Computed values

| crystal | space group | system | theory | result |
|---|---|---|---|---|
| Al2SiTe | I-42d | temperature: 600, carriers: electrons, doping: 19 | AMSET, without screening, in r²SCAN with spin-orbit coupling | electron mobility at 600 K (AMSET) 75 cm2/V·s; S (AMSET, n_e = 10¹⁹ cm⁻³, T = 600 K) -385 μV/K; AMSET-calculated power factor (PF) at 600 K, maximised over electron concentration 28.5 μW/(cm K²) |
| β-GaS | P63/mmc | - | AMSET without the carriers' screening of phonons (r²SCAN's bands fitted to HSE06's, with spin-orbit coupling) | electron mobility at 600 K (AMSET) 35 cm2/V·s; AMSET-calculated power factor (PF) at 600 K, maximised over electron concentration 23.7 μW/(cm K²); S (AMSET, n_e = 10¹⁹ cm⁻³, T = 600 K) -429 μV/K; ZT at optimal n-type doping (T = 600 K, assumed κ_L) 0.87; AMSET-calculated n-type mobility at 600 K along the axis with the second-highest mobility 37 cm2/V·s; Fröhlich scattering rate for electrons in the pristine material at 600 K 89.6 per ps |
| InSb3Se6 | P21/m | - | AMSET without the carriers' screening of phonons (r²SCAN's bands fitted to HSE06's, with spin-orbit coupling) | electron mobility at 600 K (AMSET) 36 cm2/V·s; AMSET-calculated power factor (PF) at 600 K, maximised over electron concentration 5.0 μW/(cm K²); S (AMSET, n_e = 10¹⁹ cm⁻³, T = 600 K) -272 μV/K; ZT at optimal n-type doping (T = 600 K, assumed κ_L) 0.26; AMSET-calculated n-type mobility at 600 K along the axis with the second-highest mobility 41 cm2/V·s; Fröhlich scattering rate for electrons in the pristine material at 600 K 144.5 per ps |
| BaCuSiTe3 | Pc | - | AMSET without the carriers' screening of phonons (r²SCAN's bands fitted to HSE06's, with spin-orbit coupling) | electron mobility at 600 K (AMSET) 5 cm2/V·s; AMSET-calculated power factor (PF) at 600 K, maximised over electron concentration 4.4 μW/(cm K²); S (AMSET, n_e = 10¹⁹ cm⁻³, T = 600 K) -453 μV/K; ZT at optimal n-type doping (T = 600 K, assumed κ_L) 0.25; AMSET-calculated n-type mobility at 600 K along the axis with the second-highest mobility 3 cm2/V·s; Fröhlich scattering rate for electrons in the pristine material at 600 K 282.7 per ps |
| Bi4Cu3La3 | I-43d | - | AMSET without the carriers' screening of phonons (r²SCAN's bands fitted to HSE06's, with spin-orbit coupling) | electron mobility at 600 K (AMSET) 232 cm2/V·s; AMSET-calculated power factor (PF) at 600 K, maximised over electron concentration 42.0 μW/(cm K²); S (AMSET, n_e = 10¹⁹ cm⁻³, T = 600 K) -248 μV/K; ZT at optimal n-type doping (T = 600 K, assumed κ_L) 1.02; AMSET-calculated n-type mobility at 600 K along the axis with the second-highest mobility 232 cm2/V·s; Fröhlich scattering rate for electrons in the pristine material at 600 K 20.9 per ps |
| kesterite-type ZnCu2GeS4 | - | temperature: 600, bands: hse06, carriers: electrons, doping: 19 | AMSET without the carriers' screening of phonons (r²SCAN's bands fitted to HSE06's, with spin-orbit coupling) | electron mobility at 600 K (AMSET) 148 cm2/V·s; AMSET-calculated n-type mobility at 600 K along the axis with the second-highest mobility 143 cm2/V·s; Fröhlich scattering fraction for electrons in the impurity-free crystal at 600 K 92 %; Fröhlich scattering rate for electrons in the pristine material at 600 K 40.9 per ps; AMSET-calculated mobility at 600 K for an electron concentration of 10¹⁹ cm⁻³ 93 cm2/V·s; electrical conductivity at an electron concentration of 10¹⁹ cm⁻³ and 600 K (AMSET) 148 S/cm |
| half-Heusler SnPdTi | F-43m | - | AMSET without the carriers' screening of phonons (r²SCAN's bands fitted to HSE06's, with spin-orbit coupling) | electron mobility at 600 K (AMSET) 57 cm2/V·s; AMSET-calculated power factor (PF) at 600 K, maximised over electron concentration 67.7 μW/(cm K²); S (AMSET, n_e = 10¹⁹ cm⁻³, T = 600 K) -463 μV/K; ZT at optimal n-type doping (T = 600 K, assumed κ_L) 1.73; AMSET-calculated n-type mobility at 600 K along the axis with the second-highest mobility 57 cm2/V·s; Fröhlich scattering rate for electrons in the pristine material at 600 K 34.5 per ps |
| Pb3CdSe4 | R-3m | temperature: 600, bands: hse06, carriers: electrons, doping: 19 | AMSET without the carriers' screening of phonons (r²SCAN's bands fitted to HSE06's, with spin-orbit coupling) | electron mobility at 600 K (AMSET) 49 cm2/V·s; AMSET-calculated n-type mobility at 600 K along the axis with the second-highest mobility 54 cm2/V·s; Fröhlich scattering fraction for electrons in the impurity-free crystal at 600 K 96 %; Fröhlich scattering rate for electrons in the pristine material at 600 K 135.3 per ps; AMSET-calculated mobility at 600 K for an electron concentration of 10¹⁹ cm⁻³ 45 cm2/V·s; electrical conductivity at an electron concentration of 10¹⁹ cm⁻³ and 600 K (AMSET) 73 S/cm |
| CsKB2H8 | R-3m | - | AMSET without the carriers' screening of phonons (r²SCAN's bands fitted to HSE06's, with spin-orbit coupling) | electron mobility at 600 K (AMSET) 4 cm2/V·s; AMSET-calculated power factor (PF) at 600 K, maximised over electron concentration 3.7 μW/(cm K²); S (AMSET, n_e = 10¹⁹ cm⁻³, T = 600 K) -430 μV/K; ZT at optimal n-type doping (T = 600 K, assumed κ_L) 0.19; AMSET-calculated n-type mobility at 600 K along the axis with the second-highest mobility 4 cm2/V·s; Fröhlich scattering rate for electrons in the pristine material at 600 K 736.9 per ps |
| Mg2ZnSe2S | Cmc21 | - | AMSET without the carriers' screening of phonons (r²SCAN's bands fitted to HSE06's, with spin-orbit coupling) | electron mobility at 600 K (AMSET) 62 cm2/V·s; AMSET-calculated power factor (PF) at 600 K, maximised over electron concentration 3.2 μW/(cm K²); S (AMSET, n_e = 10¹⁹ cm⁻³, T = 600 K) -194 μV/K; ZT at optimal n-type doping (T = 600 K, assumed κ_L) 0.16; AMSET-calculated n-type mobility at 600 K along the axis with the second-highest mobility 61 cm2/V·s; Fröhlich scattering rate for electrons in the pristine material at 600 K 121.1 per ps |
| SnMgAg2Se4 | P-42m | - | AMSET without the carriers' screening of phonons (r²SCAN's bands fitted to HSE06's, with spin-orbit coupling) | electron mobility at 600 K (AMSET) 121 cm2/V·s; AMSET-calculated power factor (PF) at 600 K, maximised over electron concentration 10.3 μW/(cm K²); S (AMSET, n_e = 10¹⁹ cm⁻³, T = 600 K) -241 μV/K; ZT at optimal n-type doping (T = 600 K, assumed κ_L) 0.45; AMSET-calculated n-type mobility at 600 K along the axis with the second-highest mobility 124 cm2/V·s; Fröhlich scattering rate for electrons in the pristine material at 600 K 62.5 per ps |
| chalcopyrite AlAgS2 | - | - | AMSET without the carriers' screening of phonons (r²SCAN's bands fitted to HSE06's, with spin-orbit coupling) | electron mobility at 600 K (AMSET) 70 cm2/V·s; AMSET-calculated power factor (PF) at 600 K, maximised over electron concentration 4.0 μW/(cm K²); S (AMSET, n_e = 10¹⁹ cm⁻³, T = 600 K) -209 μV/K; ZT at optimal n-type doping (T = 600 K, assumed κ_L) 0.20; AMSET-calculated n-type mobility at 600 K along the axis with the second-highest mobility 67 cm2/V·s; Fröhlich scattering rate for electrons in the pristine material at 600 K 89.7 per ps |
| ZnBa2N2 | I4/mmm | - | AMSET without the carriers' screening of phonons (r²SCAN's bands fitted to HSE06's, with spin-orbit coupling) | electron mobility at 600 K (AMSET) 6 cm2/V·s; AMSET-calculated power factor (PF) at 600 K, maximised over electron concentration 6.9 μW/(cm K²); S (AMSET, n_e = 10¹⁹ cm⁻³, T = 600 K) -410 μV/K; ZT at optimal n-type doping (T = 600 K, assumed κ_L) 0.29; AMSET-calculated n-type mobility at 600 K along the axis with the second-highest mobility 4 cm2/V·s; Fröhlich scattering rate for electrons in the pristine material at 600 K 393.5 per ps |
| ordered Mg0.25Cd0.75Se | P-43m | - | AMSET without the carriers' screening of phonons (r²SCAN's bands fitted to HSE06's, with spin-orbit coupling) | electron mobility at 600 K (AMSET) 104 cm2/V·s; AMSET-calculated power factor (PF) at 600 K, maximised over electron concentration 3.5 μW/(cm K²); S (AMSET, n_e = 10¹⁹ cm⁻³, T = 600 K) -162 μV/K; ZT at optimal n-type doping (T = 600 K, assumed κ_L) 0.18; AMSET-calculated n-type mobility at 600 K along the axis with the second-highest mobility 104 cm2/V·s; Fröhlich scattering rate for electrons in the pristine material at 600 K 101.2 per ps |
| tetragonal GaAgS2 | - | - | AMSET without the carriers' screening of phonons (r²SCAN's bands fitted to HSE06's, with spin-orbit coupling) | electron mobility at 600 K (AMSET) 104 cm2/V·s; AMSET-calculated power factor (PF) at 600 K, maximised over electron concentration 4.5 μW/(cm K²); S (AMSET, n_e = 10¹⁹ cm⁻³, T = 600 K) -188 μV/K; ZT at optimal n-type doping (T = 600 K, assumed κ_L) 0.23; AMSET-calculated n-type mobility at 600 K along the axis with the second-highest mobility 100 cm2/V·s; Fröhlich scattering rate for electrons in the pristine material at 600 K 70.8 per ps |
| BaHfN2 | P4/nmm | - | AMSET without the carriers' screening of phonons (r²SCAN's bands fitted to HSE06's, with spin-orbit coupling) | electron mobility at 600 K (AMSET) 21 cm2/V·s; AMSET-calculated power factor (PF) at 600 K, maximised over electron concentration 5.4 μW/(cm K²); S (AMSET, n_e = 10¹⁹ cm⁻³, T = 600 K) -313 μV/K; ZT at optimal n-type doping (T = 600 K, assumed κ_L) 0.26; AMSET-calculated n-type mobility at 600 K along the axis with the second-highest mobility 31 cm2/V·s; Fröhlich scattering rate for electrons in the pristine material at 600 K 235.7 per ps |
| In2CdSe4 | I-42m | - | AMSET without the carriers' screening of phonons (r²SCAN's bands fitted to HSE06's, with spin-orbit coupling) | electron mobility at 600 K (AMSET) 112 cm2/V·s; AMSET-calculated power factor (PF) at 600 K, maximised over electron concentration 3.9 μW/(cm K²); S (AMSET, n_e = 10¹⁹ cm⁻³, T = 600 K) -164 μV/K; ZT at optimal n-type doping (T = 600 K, assumed κ_L) 0.20; AMSET-calculated n-type mobility at 600 K along the axis with the second-highest mobility 114 cm2/V·s; Fröhlich scattering rate for electrons in the pristine material at 600 K 91.2 per ps |
| ottemannite Sn2S3 | - | - | AMSET without the carriers' screening of phonons (r²SCAN's bands fitted to HSE06's, with spin-orbit coupling) | electron mobility at 600 K (AMSET) 13 cm2/V·s; AMSET-calculated power factor (PF) at 600 K, maximised over electron concentration 16.3 μW/(cm K²); S (AMSET, n_e = 10¹⁹ cm⁻³, T = 600 K) -463 μV/K; ZT at optimal n-type doping (T = 600 K, assumed κ_L) 0.71; AMSET-calculated n-type mobility at 600 K along the axis with the second-highest mobility 14 cm2/V·s; Fröhlich scattering rate for electrons in the pristine material at 600 K 224.2 per ps |
| Cd4ZnSe5 | R3m | - | AMSET without the carriers' screening of phonons (r²SCAN's bands fitted to HSE06's, with spin-orbit coupling) | electron mobility at 600 K (AMSET) 159 cm2/V·s; AMSET-calculated power factor (PF) at 600 K, maximised over electron concentration 4.0 μW/(cm K²); S (AMSET, n_e = 10¹⁹ cm⁻³, T = 600 K) -143 μV/K; ZT at optimal n-type doping (T = 600 K, assumed κ_L) 0.20; AMSET-calculated n-type mobility at 600 K along the axis with the second-highest mobility 162 cm2/V·s; Fröhlich scattering rate for electrons in the pristine material at 600 K 80.5 per ps |
| Cd2SiS4 | I-4 | temperature: 600, bands: hse06, carriers: electrons, doping: 19 | AMSET without the carriers' screening of phonons (r²SCAN's bands fitted to HSE06's, with spin-orbit coupling) | electron mobility at 600 K (AMSET) 35 cm2/V·s; AMSET-calculated n-type mobility at 600 K along the axis with the second-highest mobility 37 cm2/V·s; Fröhlich scattering fraction for electrons in the impurity-free crystal at 600 K 95 %; Fröhlich scattering rate for electrons in the pristine material at 600 K 160.8 per ps; AMSET-calculated mobility at 600 K for an electron concentration of 10¹⁹ cm⁻³ 30 cm2/V·s; electrical conductivity at an electron concentration of 10¹⁹ cm⁻³ and 600 K (AMSET) 48 S/cm |
| SnZrSe4 | P-3m1 | temperature: 600, bands: hse06, carriers: electrons, doping: 19 | AMSET without the carriers' screening of phonons (r²SCAN's bands fitted to HSE06's, with spin-orbit coupling) | electron mobility at 600 K (AMSET) 18 cm2/V·s; AMSET-calculated n-type mobility at 600 K along the axis with the second-highest mobility 25 cm2/V·s; Fröhlich scattering fraction for electrons in the impurity-free crystal at 600 K 98 %; Fröhlich scattering rate for electrons in the pristine material at 600 K 190.5 per ps; AMSET-calculated mobility at 600 K for an electron concentration of 10¹⁹ cm⁻³ 17 cm2/V·s; electrical conductivity at an electron concentration of 10¹⁹ cm⁻³ and 600 K (AMSET) 28 S/cm |
| AlGaCu2Se4 | I-4 | - | AMSET without the carriers' screening of phonons (r²SCAN's bands fitted to HSE06's, with spin-orbit coupling) | electron mobility at 600 K (AMSET) 263 cm2/V·s; AMSET-calculated power factor (PF) at 600 K, maximised over electron concentration 7.2 μW/(cm K²); S (AMSET, n_e = 10¹⁹ cm⁻³, T = 600 K) -164 μV/K; ZT at optimal n-type doping (T = 600 K, assumed κ_L) 0.34; AMSET-calculated n-type mobility at 600 K along the axis with the second-highest mobility 256 cm2/V·s; Fröhlich scattering rate for electrons in the pristine material at 600 K 37.5 per ps |
| Li2GeSe3 | Cmc21 | - | AMSET without the carriers' screening of phonons (r²SCAN's bands fitted to HSE06's, with spin-orbit coupling) | electron mobility at 600 K (AMSET) 9 cm2/V·s; AMSET-calculated power factor (PF) at 600 K, maximised over electron concentration 5.6 μW/(cm K²); S (AMSET, n_e = 10¹⁹ cm⁻³, T = 600 K) -427 μV/K; ZT at optimal n-type doping (T = 600 K, assumed κ_L) 0.30; AMSET-calculated n-type mobility at 600 K along the axis with the second-highest mobility 8 cm2/V·s; Fröhlich scattering rate for electrons in the pristine material at 600 K 211.4 per ps |
| CuVO3 | P-1 | temperature: 600, bands: hse06, carriers: electrons, doping: 19 | AMSET without the carriers' screening of phonons (r²SCAN's bands fitted to HSE06's, with spin-orbit coupling) | electron mobility at 600 K (AMSET) 1 cm2/V·s; AMSET-calculated n-type mobility at 600 K along the axis with the second-highest mobility 1 cm2/V·s; Fröhlich scattering fraction for electrons in the impurity-free crystal at 600 K 96 %; Fröhlich scattering rate for electrons in the pristine material at 600 K 410.7 per ps; AMSET-calculated mobility at 600 K for an electron concentration of 10¹⁹ cm⁻³ 1 cm2/V·s; electrical conductivity at an electron concentration of 10¹⁹ cm⁻³ and 600 K (AMSET) 1 S/cm |
| HgCu2SiTeS3 | Cm | - | AMSET without the carriers' screening of phonons (r²SCAN's bands fitted to HSE06's, with spin-orbit coupling) | electron mobility at 600 K (AMSET) 65 cm2/V·s; S (AMSET, n_e = 10¹⁹ cm⁻³, T = 600 K) -245 μV/K; AMSET-calculated n-type mobility at 600 K along the axis with the second-highest mobility 69 cm2/V·s; Fröhlich scattering rate for electrons in the pristine material at 600 K 101.1 per ps; Fröhlich scattering fraction for electrons in the impurity-free crystal at 600 K 92 %; thermoelectric power factor (PF) anisotropy ratio, best/worst axis, with electron doping optimised for the best axis (AMSET, T = 600 K) 2.9 |
| Mg2ZnS3 | Cmc21 | temperature: 600, bands: hse06, carriers: electrons, doping: 19 | AMSET without the carriers' screening of phonons (r²SCAN's bands fitted to HSE06's, with spin-orbit coupling) | electron mobility at 600 K (AMSET) 48 cm2/V·s; AMSET-calculated n-type mobility at 600 K along the axis with the second-highest mobility 46 cm2/V·s; Fröhlich scattering fraction for electrons in the impurity-free crystal at 600 K 93 %; Fröhlich scattering rate for electrons in the pristine material at 600 K 128.9 per ps; AMSET-calculated mobility at 600 K for an electron concentration of 10¹⁹ cm⁻³ 35 cm2/V·s; electrical conductivity at an electron concentration of 10¹⁹ cm⁻³ and 600 K (AMSET) 56 S/cm |
| BiTlSe2 | R-3m | - | AMSET without the carriers' screening of phonons (r²SCAN's bands fitted to HSE06's, with spin-orbit coupling) | electron mobility at 600 K (AMSET) 92 cm2/V·s; AMSET-calculated power factor (PF) at 600 K, maximised over electron concentration 13.6 μW/(cm K²); S (AMSET, n_e = 10¹⁹ cm⁻³, T = 600 K) -225 μV/K; ZT at optimal n-type doping (T = 600 K, assumed κ_L) 0.43; AMSET-calculated n-type mobility at 600 K along the axis with the second-highest mobility 101 cm2/V·s; Fröhlich scattering rate for electrons in the pristine material at 600 K 103.7 per ps |
| MgAg2GeSe4 | I-4 | - | AMSET without the carriers' screening of phonons (r²SCAN's bands fitted to HSE06's, with spin-orbit coupling) | electron mobility at 600 K (AMSET) 134 cm2/V·s; AMSET-calculated power factor (PF) at 600 K, maximised over electron concentration 4.7 μW/(cm K²); S (AMSET, n_e = 10¹⁹ cm⁻³, T = 600 K) -171 μV/K; ZT at optimal n-type doping (T = 600 K, assumed κ_L) 0.24; AMSET-calculated n-type mobility at 600 K along the axis with the second-highest mobility 128 cm2/V·s; Fröhlich scattering rate for electrons in the pristine material at 600 K 64.7 per ps |
| ordered Cs1.5Na0.5S | P21/m | temperature: 600, bands: hse06, carriers: electrons, doping: 19 | AMSET without the carriers' screening of phonons (r²SCAN's bands fitted to HSE06's, with spin-orbit coupling) | electron mobility at 600 K (AMSET) 12 cm2/V·s; AMSET-calculated n-type mobility at 600 K along the axis with the second-highest mobility 12 cm2/V·s; Fröhlich scattering fraction for electrons in the impurity-free crystal at 600 K 99 %; Fröhlich scattering rate for electrons in the pristine material at 600 K 411.4 per ps; AMSET-calculated mobility at 600 K for an electron concentration of 10¹⁹ cm⁻³ 10 cm2/V·s; electrical conductivity at an electron concentration of 10¹⁹ cm⁻³ and 600 K (AMSET) 17 S/cm |
| LiAgGa2S4 | I-4 | - | AMSET without the carriers' screening of phonons (r²SCAN's bands fitted to HSE06's, with spin-orbit coupling) | electron mobility at 600 K (AMSET) 56 cm2/V·s; AMSET-calculated power factor (PF) at 600 K, maximised over electron concentration 3.5 μW/(cm K²); S (AMSET, n_e = 10¹⁹ cm⁻³, T = 600 K) -215 μV/K; ZT at optimal n-type doping (T = 600 K, assumed κ_L) 0.18; AMSET-calculated n-type mobility at 600 K along the axis with the second-highest mobility 56 cm2/V·s; Fröhlich scattering rate for electrons in the pristine material at 600 K 103.6 per ps |
| BaGa2SiSe6 | P1 | - | AMSET without the carriers' screening of phonons (r²SCAN's bands fitted to HSE06's, with spin-orbit coupling) | electron mobility at 600 K (AMSET) 9 cm2/V·s; AMSET-calculated power factor (PF) at 600 K, maximised over electron concentration 5.8 μW/(cm K²); S (AMSET, n_e = 10¹⁹ cm⁻³, T = 600 K) -364 μV/K; ZT at optimal n-type doping (T = 600 K, assumed κ_L) 0.25; AMSET-calculated n-type mobility at 600 K along the axis with the second-highest mobility 4 cm2/V·s; Fröhlich scattering rate for electrons in the pristine material at 600 K 335.4 per ps |
| In2TeSe4 | I4/m | - | AMSET without the carriers' screening of phonons (r²SCAN's bands fitted to HSE06's, with spin-orbit coupling) | electron mobility at 600 K (AMSET) 51 cm2/V·s; AMSET-calculated power factor (PF) at 600 K, maximised over electron concentration 11.3 μW/(cm K²); S (AMSET, n_e = 10¹⁹ cm⁻³, T = 600 K) -309 μV/K; ZT at optimal n-type doping (T = 600 K, assumed κ_L) 0.50; AMSET-calculated n-type mobility at 600 K along the axis with the second-highest mobility 52 cm2/V·s; Fröhlich scattering rate for electrons in the pristine material at 600 K 126.0 per ps |